Simulation summary

We ran GGA-PBEsol on orthorhombic Fe-Co-Pd-Ni compound Fe4Co2PdNi3 in Amm2, No. 38 and found that its density of states within about 0.2 eV of the Fermi energy is 0.757 states/eV per atom, its spin polarisation near the Fermi level is -51.48 % and its max. atomic spin moment m_s is 2.738 Bohr magnetons.
We ran AM05 on cubic Nb-Ga-Bi compound Nb6GaBi in Pm-3, No. 200 (remark: doubtful: the average over energy may be far from the value at the Fermi level itself, and can even change the other way) and found that its density of states within about 0.2 eV of the Fermi energy is 1.432 states/eV per atom.
We ran r²SCAN on Ca2AuC in Cmcm and found that its density of states within about 0.2 eV of the Fermi energy is 0.609 states/eV per atom.
We ran r²SCAN on tetragonal Co-Ni-Ga compound Co4Ni3Ga in I4/mmm, No. 139 (under biaxial strain of +0.5% in the (001) plane) and found that its density of states within about 0.2 eV of the Fermi energy is 0.827 states/eV per atom, its spin polarisation near the Fermi level is -64.96 % and its max. atomic spin moment m_s is 1.828 Bohr magnetons.